[DFT-r2SCAN] amorphous In-Ga-Zn oxide (In:Ga:Zn = 1:3:2), Zn atom (bonded to 4 O; 3.75 Å from the defect) at an O vacancy (charge +2; the missing O was bonded to 3 Ga; nearest metals Ga at 2.3 Å, Ga at 2.6 Å, Ga at 2.8 Å, Ga at 2.8 Å and Zn at 2.9 Å) (remark: such values missed their lab check; a learned potential made the glass): ⁶⁷Zn NQCC (C_Q) = 16.6 MHz, electric-field-gradient (EFG) asymmetry η = 0.11
[HSE06 on r²SCAN geometries] amorphous InGaZnO4 of low density (5.24 g/cm³), Zn atom (bonded to 4 O; 2.51 Å from the defect) at interstitial H (charge -1; as H on metal; nearest metals In at 1.8 Å, Zn at 2.0 Å, Zn at 2.4 Å, Zn at 2.5 Å and In at 3.2 Å) (remark: such values missed their lab check; a learned potential made the glass; usually not the lowest form at this charge): ⁶⁷Zn NQCC (C_Q) = 16.2 MHz
[DFT-r2SCAN] amorphous mixed oxide of indium, gallium and zinc in the atomic proportions 2:1:2, Zn atom (bonded to 4 O at 1.96 to 2.04 Å), defect-free, melt-quenched sample 3 (remark: such values missed their lab check; a learned potential made the glass): ⁶⁷Zn NQCC (C_Q) = 10.7 MHz, electric-field-gradient (EFG) asymmetry η = 0.17
[DFT-r2SCAN] amorphous mixed oxide of indium, gallium and zinc in the atomic proportions 10:1:1, Zn atom (neighbours O at 1.91, 1.93, 1.98 and 2.03 Å; nearest metal In at 3.05 Å; 2.22 Å from the defect) at interstitial H (charge +1; as a hydroxyl; nearest metals Zn at 2.2 Å, In at 2.6 Å, In at 2.7 Å, In at 2.8 Å and In at 2.9 Å) (remark: such values missed their lab check; a learned potential made the glass; the sign means little, as η is near 1): ⁶⁷Zn NQCC (C_Q) = -25.1 MHz, electric-field-gradient (EFG) asymmetry η = 0.95
[DFT-r2SCAN] amorphous mixed oxide of indium, gallium and zinc in the atomic proportions 1:1:2, Zn atom (bonded to 4 O at 1.91 to 2.08 Å), defect-free, melt-quenched sample 4 (remark: such values missed their lab check; a learned potential made the glass; the sign means little, as η is near 1): ⁶⁷Zn NQCC (C_Q) = -24.6 MHz, electric-field-gradient (EFG) asymmetry η = 0.93
[DFT-r2SCAN] amorphous mixed oxide of indium, gallium and zinc in the atomic proportions 1:1:4, Zn atom (bonded to 4 O at 1.94 to 2.09 Å) (the higher in coupling of 2 such), defect-free, melt-quenched sample 3 (remark: such values missed their lab check; a learned potential made the glass): ⁶⁷Zn NQCC (C_Q) = 21.5 MHz, electric-field-gradient (EFG) asymmetry η = 0.39
[DFT-r2SCAN] a-Ga-Zn-O (cation ratio Ga:Zn = 1:2), Zn atom (bonded to 4 O; 3.42 Å from the defect) at an O vacancy holding two H (charge +2; as one H on metal and a hydroxyl; the missing O was bonded to 2 Ga and 1 Zn; nearest metals Ga at 1.8 Å, Ga at 1.9 Å, Zn at 2.3 Å, Zn at 2.7 Å and Zn at 3.6 Å) (remark: such values missed their lab check; a learned potential made the glass): ⁶⁷Zn NQCC (C_Q) = -17.5 MHz, electric-field-gradient (EFG) asymmetry η = 0.42
[DFT-r2SCAN] amorphous mixed oxide of indium, gallium and zinc in the atomic proportions 2:1:1, Zn atom (bonded to 4 O at 1.88 to 2.02 Å), defect-free, melt-quenched sample 5 (remark: such values missed their lab check; a learned potential made the glass): ⁶⁷Zn NQCC (C_Q) = 15.8 MHz, electric-field-gradient (EFG) asymmetry η = 0.61
[HSE06 on r²SCAN geometries] amorphous In-Zn oxide (In:Zn = 1:1), Zn atom (bonded to 4 O; 2.69 Å from the defect) at interstitial H (charge -1; as a hydroxyl; nearest metals In at 2.6 Å, Zn at 2.6 Å, In at 2.6 Å, Zn at 2.7 Å and In at 2.9 Å) (remark: such values missed their lab check; a learned potential made the glass; it may ionize in a larger cell; metals trap two of the electrons, and in HSE06 such forms are almost never as stable as charge +1): ⁶⁷Zn NQCC (C_Q) = 24.1 MHz
[DFT-r2SCAN] amorphous mixed oxide of indium, gallium and zinc in the atomic proportions 4:2:3, Zn atom (bonded to 4 O at 1.86 to 2.05 Å), defect-free, melt-quenched sample 4 (remark: such values missed their lab check; a learned potential made the glass): ⁶⁷Zn NQCC (C_Q) = -23.8 MHz, electric-field-gradient (EFG) asymmetry η = 0.15
[LAK on r²SCAN geometries] a-In-Zn-O (cation ratio In:Zn = 1:2), Zn atom (bonded to 4 O at 1.90 to 2.05 Å), defect-free, melt-quenched sample 1 (remark: such values missed their lab check; a learned potential made the glass): ⁶⁷Zn NQCC (C_Q) = -28.2 MHz
[DFT-r2SCAN] amorphous In-Ga-Zn oxide (In:Ga:Zn = 1:4:1), Zn atom (bonded to 4 O; to 5 O without the defect; 3.23 Å from the defect) at an O vacancy holding one H (charge -1; as H on metal; the missing O was bonded to 3 Ga; nearest metals Ga at 1.8 Å, Ga at 2.0 Å, Ga at 2.3 Å, In at 2.8 Å and Ga at 2.9 Å) (remark: such values missed their lab check; a learned potential made the glass; metals trap two of the electrons, and in HSE06 such forms are almost never as stable as charge +1; includes a lasting rearrangement of the glass): ⁶⁷Zn NQCC (C_Q) = 18.1 MHz, electric-field-gradient (EFG) asymmetry η = 0.83
[HSE06 on r²SCAN geometries] a-Ga-Zn-O (cation ratio Ga:Zn = 5:1), Zn atom (bonded to 3 O; to 4 O without the defect; 3.97 Å from the defect) at an O vacancy holding one H (charge +1; as H on metal; the missing O was bonded to 3 Ga; nearest metals Ga at 1.7 Å, Ga at 1.8 Å, Ga at 2.2 Å, Ga at 3.5 Å and Ga at 3.5 Å) (remark: such values missed their lab check; a learned potential made the glass): ⁶⁷Zn NQCC (C_Q) = 46.0 MHz
[LAK on r²SCAN geometries] a-In-Zn-O (cation ratio In:Zn = 1:5), Zn atom (bonded to 4 O at 1.93 to 2.10 Å), defect-free, melt-quenched sample 1 (remark: such values missed their lab check; a learned potential made the glass; the sign means little, as η is near 1): ⁶⁷Zn NQCC (C_Q) = 20.7 MHz
[r²SCAN with semicore states] amorphous mixed oxide of indium, gallium and zinc in the atomic proportions 2:3:1, Zn atom (bonded to 5 O at 1.92 to 2.33 Å), defect-free, melt-quenched sample 2 (remark: such values missed their lab check; a learned potential made the glass): ⁶⁷Zn NQCC (C_Q) = 28.0 MHz
[r²SCAN with semicore states] a-In-Zn-O (cation ratio In:Zn = 2:1), Zn atom (bonded to 4 O at 1.95 to 2.01 Å), defect-free, melt-quenched sample 1 (remark: such values missed their lab check; a learned potential made the glass): ⁶⁷Zn NQCC (C_Q) = 14.0 MHz
[HSE06 on r²SCAN geometries] amorphous mixed oxide of indium, gallium and zinc in the atomic proportions 3:1:2, Zn atom (bonded to 5 O; 3.74 Å from the defect) at an O vacancy holding one H (charge +1; as H on metal; the missing O was bonded to 2 In, 1 Ga and 1 Zn; nearest metals In at 2.0 Å, In at 2.2 Å, Ga at 2.3 Å, Zn at 2.9 Å and Ga at 3.3 Å) (remark: such values missed their lab check; a learned potential made the glass): ⁶⁷Zn NQCC (C_Q) = 14.0 MHz
[DFT-r2SCAN] a-In-Zn-O (cation ratio In:Zn = 1:3), Zn atom (bonded to 4 O; 3.72 Å from the defect) at an O vacancy holding one H (charge +1; as H on metal; the missing O was bonded to 2 In and 2 Zn; nearest metals Zn at 1.8 Å, In at 2.2 Å, In at 2.4 Å, Zn at 2.6 Å and Zn at 3.0 Å) (remark: such values missed their lab check; a learned potential made the glass): ⁶⁷Zn NQCC (C_Q) = -25.7 MHz, electric-field-gradient (EFG) asymmetry η = 0.55
[LAK on r²SCAN geometries] amorphous In-Ga-Zn oxide (In:Ga:Zn = 5:1:6), Zn atom (bonded to 4 O; 3.44 Å from the defect) at interstitial H (charge -1; as H on metal; nearest metals Zn at 1.7 Å, In at 2.0 Å, In at 2.6 Å, Zn at 3.0 Å and Ga at 3.1 Å) (remark: such values missed their lab check; a learned potential made the glass; usually not the lowest form at this charge): ⁶⁷Zn NQCC (C_Q) = -17.1 MHz
[HSE06 on r²SCAN geometries] a-Ga-Zn-O (cation ratio Ga:Zn = 1:1), Zn atom (neighbours O at 1.88, 1.94, 1.99 and 2.17 Å; nearest metal Zn at 2.91 Å; 2.65 Å from the defect) at an O vacancy (charge +2; the missing O was bonded to 2 Ga and 1 Zn; nearest metals Zn at 2.7 Å, Ga at 2.7 Å, Ga at 3.1 Å, Zn at 3.7 Å and Ga at 3.8 Å) (remark: such values missed their lab check; a learned potential made the glass): ⁶⁷Zn NQCC (C_Q) = 28.9 MHz, electric-field-gradient (EFG) asymmetry η = 0.55
[DFT-r2SCAN] amorphous In-Ga-Zn oxide (In:Ga:Zn = 3:1:1), Zn atom (neighbours O at 1.90, 1.91, 1.98 and 2.11 Å; nearest metal In at 3.06 Å; 2.87 Å from the defect) at interstitial H (charge +1; as a hydroxyl; nearest metals In at 2.6 Å, In at 2.7 Å, Zn at 2.9 Å, In at 2.9 Å and In at 3.1 Å) (remark: such values missed their lab check; a learned potential made the glass): ⁶⁷Zn NQCC (C_Q) = 33.1 MHz, electric-field-gradient (EFG) asymmetry η = 0.13
[DFT-r2SCAN] amorphous mixed oxide of indium, gallium and zinc in the atomic proportions 1:3:6, Zn atom (bonded to 4 O; 3.72 Å from the defect) at interstitial H (charge -1; as a hydroxyl; nearest metals Zn at 2.4 Å, Zn at 2.5 Å, Zn at 2.6 Å, Ga at 2.6 Å and Zn at 3.0 Å) (remark: such values missed their lab check; a learned potential made the glass; metals trap two of the electrons, and in HSE06 such forms are almost never as stable as charge +1; includes a lasting rearrangement of the glass): ⁶⁷Zn NQCC (C_Q) = 23.0 MHz, electric-field-gradient (EFG) asymmetry η = 0.19